monoclinic HfO2 (space group P2_1/c), complex formed by Ca replacing Hf and C replacing O, most stable geometry for each charge state; DD-r2SCAN (remark: the supercell may bias an open shell's anisotropy; not checked against measurements); lowest principal value of the elastic dipole (positive if it expands the crystal) (charge 0) 8.1 eV; middle principal value of the elastic dipole (positive if it expands the crystal) (charge 0) 11.9 eV; highest principal value of the elastic dipole (positive if it expands the crystal) (charge 0) 22.0 eV